Simulation summary

We ran DFT-r2SCAN on TiTaMo (P3m1) and found that its plasma frequency is 4.80 eV, its rms Fermi velocity is 3.77 ×10⁵ m/s, its resistivity times mean free path is 8.91 ×10⁻¹⁶ Ω m², its lowest plasma frequency is 4.26 eV, its highest plasma frequency is 5.74 eV and its resistivity times mean free path along best axis is 6.36 ×10⁻¹⁶ Ω m².